First-principles data

Formula & Symmetry & System & Theory & Result & experiment \\
\hline
trigonal Te & P3$_{2}$21 & - & PBEsol & a-axis length 4.314 Å; lattice constant c 5.962 Å; ρ$_{calc}$ 6.616 g/cm3; average nearest-neighbor distance ⟨d$_{NN}$⟩ 2.912 Å & a = 4.457, c = 5.927 Å (hexagonal), density = 6.25 g/cm³ (metallic, 293 K) \\
AgCu2Au & P3m1 & +1.2% biaxial strain in the (10-10) plane & PBEsol & cell volume per atom 14.5 Å3/atom & - \\